## gaseous NbF5(C2H4), name: (ethylene)pentafluoroniobium
ωB97X-D3(BJ) results
largest angle subtended at Nb by two F atoms: 166 °

## gas-phase reaction GeF3Cl → GeF3 + Cl
ωB97M(2)//PBE0-D3(BJ) results
ΔH$_{diss}$(298 K) of the bond: 392.3 kJ mol⁻¹

## tantalum metal (Ta) [Im$\bar{3}$m, cubic], substitutional antimony impurity (Sb$_\text{Ta}$)
r2SCAN + defect scattering theory results
dρ_0/dc (c → 0): 6.79 μΩ cm per at.%

## the reaction Ti(NH2)Br4* → TiBr4* + NH2* on N/Ti-terminated TiN(100)
harmonic transition-state theory on RPBE//rev-vdW-DF2 results
log10 of the forward rate constant in s⁻¹ at 200 °C: 0.7
log10 of the forward rate constant in s⁻¹ at 300 °C: 2.8
log10 of the forward rate constant in s⁻¹ at 400 °C: 4.3
log10 of the reverse rate constant in s⁻¹ at 300 °C, per site at unit coverages: 1.9